First-principles data

MgNbPd2 (P4/mmm, no. 123) by r2SCAN meta-GGA => hyperbolic window width 0.00 eV, average interband ε₂ between 800 and 2500 nm 43